rev-vdW-DF2 gives MoO(NH2)Cl4* decomposition to MoO(NH)Cl4* + H* over Mo/N-terminated β-Mo2N(001) (remark: this method puts whole depositions too far uphill) a reaction energy (each species adsorbed separately) of 0.16 eV.
r2SCAN+rVV10//rev-vdW-DF2 predicts that Ti(C2H4)(CH3)Cl2* → Ti(CH3)Cl2* + C2H4* on the Al-terminated γ-TiAl (110) surface (remark: this method puts whole depositions too far uphill; the energy of spin polarization is rev-vdW-DF2's; the slab's lower magnetic state isn't used) has a reaction energy (each species adsorbed separately) of 0.51 eV.
optB88-vdW//r2SCAN+rVV10 predicts that the reaction [C8H17O3P]H* + Ru(EtCp)2 → [C8H17O3P]Ru(EtCp)* + EtCpH (Ru(EtCp)2 = bis(ethylcyclopentadienyl)ruthenium) at a full inhibitor layer of octylphosphonic acid (bound by OctPO3H2 + OH* → PC8H18O3* + H2O; 0.7 per nm²) on methylated amorphous SiO2 with 2.8 Si-CH3/nm² and 1.4 OH/nm² (model of SiOCH) (lateral cell area: 1.45 nm²) (remark: not checked against measurements; one patch of a glass that a learned potential made; the slab may have a lower form) has a reaction energy (from the separated reactants to the adsorbed products) of -0.19 eV.
rev-vdW-DF2//r2SCAN+rVV10 gives the etch step *RuF3 + *F → RuF4(g) (the Ru is an adatom, and takes F from the terrace) on Ru(0001) at a terrace loading of 4.0 F/nm² (lateral cell area of 1.01 nm²) (remark: not checked against measurements; a structure isn't fully relaxed) a reaction energy (to the adsorbed products, before desorption) of 0.54 eV and a reaction energy (to the adsorbed product in its lowest form found) of 0.45 eV.
optB88-vdW//rev-vdW-DF2 predicts that SiOH* → OH* + Si* on Mo(111) (remark: not checked against measurements) has a reaction energy (each species adsorbed separately) of -0.48 eV.
optB88-vdW//r2SCAN+rVV10 gives the reaction Mo(CO)6 → Mo(CO)5* + CO at a full inhibitor layer of (dimethylamino)dimethyl(octyl)silane (bound by SiMe2(nOct)(NMe2) + H* → SiC10H23* + C2H7N; 2.7 per nm²), less one molecule per cell, on OH-terminated amorphous Al2O3 (7.2 OH nm⁻²) (lateral cell area: 1.11 nm²) (remark: not checked against measurements; one patch of a glass that a learned potential made; the separated products may be too high; the slab has a lower form) a reaction energy (from the separated reactants to the separated products) of 0.85 eV.
rev-vdW-DF2 predicts that the reaction C2H6* → C2H5* + H* on Co/Si-terminated CoSi2(110) (remark: not checked against measurements) has a reaction energy (each species adsorbed separately) of 0.07 eV.
r2SCAN+rVV10//rev-vdW-DF2 predicts that dissociation of adsorbed AlH2(N(CH3)2) into adsorbed AlH(N(CH3)2) and an adsorbed H atom on the Al/Ir-terminated (110) surface of IrAl (remark: this method puts whole depositions too far uphill; a bond is so stretched that an adsorbate may be little more than its pieces) has a reaction energy (each species adsorbed separately) of -0.18 eV.
ωB97M-V//r2SCAN+rVV10 gives the reaction Hacac → acac* + H* (by O-H scission; Hacac = acetylacetone (enol)) on OH-terminated amorphous HfO2 (6.7 OH nm⁻²) (lateral cell area: 1.19 nm²) (remark: not checked against measurements; one patch of a glass that a learned potential made) a reaction energy (from the separated reactants to the adsorbed products) of -1.33 eV.
rev-vdW-DF2 predicts that CH3CH2CH3(ads) → CH3CH2CH2(ads) + H(ads) on Al-terminated Al3Ta(110) (remark: not checked against measurements) has a reaction energy (each species adsorbed separately) of 0.56 eV.
RPBE//rev-vdW-DF2 predicts that the reaction Al(N(CH3)2)2(acac)* → Al(N(CH3)2)(acac)* + N(CH3)2* on Al/Sc-terminated Al3Sc(111) (acac: acetylacetonate) (remark: this method puts whole depositions too far uphill) has a reaction energy (each species adsorbed separately) of -0.59 eV.
r2SCAN+rVV10 predicts that the reaction Ru(EtCp)(dmpd) → Ru(EtCp)* + dmpd* (Ru(EtCp)(dmpd) = (2,4-dimethylpentadienyl)(ethylcyclopentadienyl)ruthenium) on OH-terminated amorphous Ta2O5 (4.7 OH nm⁻²) (lateral cell area: 1.27 nm²) (remark: not checked against measurements; one patch of a glass that a learned potential made; the slab has a lower form) has a reaction energy (from the separated reactants to the adsorbed products) of 1.35 eV.
rev-vdW-DF2 gives the splitting of an adsorbed C2H4 molecule into 2 CH2 adspecies on Al/Co-terminated CoAl(110) (remark: not checked against measurements) a reaction energy (each species adsorbed separately) of 0.62 eV.
r2SCAN+rVV10 gives the reaction Si-O + HCl → Si-Cl + H-O of one molecule with one Si-O bond in p-OSG (SiCOH) with 2 CH3 per 3 Si (cell composition Si27C18O45H54) (one representative site, d(Si–O) = 1.62 Å, ∠Si–O–Si = 141°, attacked Si bound to 3 O + 1 C, leaving O to 2 Si) (remark: this method missed its lab check on reaction energies; the glass is a bond-switching model) a reaction energy (from the free gas and the empty glass, negative if favourable) of 0.31 eV.
r2SCAN+rVV10//rev-vdW-DF2 gives the reaction H2O* → OH* + H* on Si-terminated MnP-type RhSi(011) (axes b < a < c) (remark: not checked against measurements) a reaction energy (each species adsorbed separately) of -0.95 eV.
RPBE//rev-vdW-DF2 gives the reaction Ru(CH3C(O)CC(CH3)O)(acac)(CO)2* → Ru(acac)(CO)2* + CH3C(O)CC(CH3)O* on Ru/Si-terminated CsCl-type RuSi(110) (acac: acetylacetonate) (remark: this method puts whole depositions too far uphill) a reaction energy (each species adsorbed separately) of -1.26 eV.